We ran r2SCAN on Ta2IrPtGaGe(11-23) (R3m, #160) (remark: may be polar) and found that its surface formation energy is 2.45 J m-2. We ran r2SCAN on the (01-13) surface of Al2Cr2V2O9 (P-3c1) and found that its surface formation energy is 1.71 J m-2. We ran r2SCAN on BiScS3(11-26) (R3c, #161) and found that its surface formation energy is 0.56 J m-2. When ordered HfPtCuIn0.5Al0.5(001) (P-4m2, #115) is calculated with r2SCAN, the surface formation energy is 1.87 J m-2. We ran r2SCAN on the (101) surface of Mg16ReSb7N24 (Pm) and found that its surface formation energy is 1.18 J m-2. We ran r2SCAN on Ti3Fe9Al4(102) (P4/mmm, #123) and found that its surface formation energy is 2.17 J m-2. We ran r2SCAN+rVV10 on the (101) face of (CO2)(SO2F2) (P4_2cm, #101) and found that its surface formation energy is 0.11 J m-2. When HoErTaB6(21-31) (P-6m2, #187) is calculated with r2SCAN+rVV10, the surface formation energy is 2.82 J m-2. We ran r2SCAN on the (0001) surface of ThCoAlH2 (P63/mmc) and found that its surface formation energy is 1.38 J m-2. We ran r2SCAN on CoBe12(100) (I4/mmm, #139) (no spin) and found that its surface formation energy is 1.81 J m-2. We ran r2SCAN on PdAg2S(310) (Cmcm, #63) and found that its surface formation energy is 0.72 J m-2. When Ca2HfO4(110) (P4_122, #91) is calculated with r2SCAN (remark: may be polar), the surface formation energy is 1.57 J m-2. When the (20-21) surface of ZrPtGa (P-62m) is calculated with r2SCAN, the surface formation energy is 1.84 J m-2. When Ta4CN3(20-21) (P6_3/mmc, #194) is calculated with r2SCAN, the surface formation energy is 2.88 J m-2. When TlGaTe2(321) (I4/mcm, #140) is calculated with r2SCAN+rVV10, the surface formation energy is 0.37 J m-2. When the (011) surface of Zr2SiAsSe2 (Pmmm) is calculated with r2SCAN, the surface formation energy is 0.46 J m-2.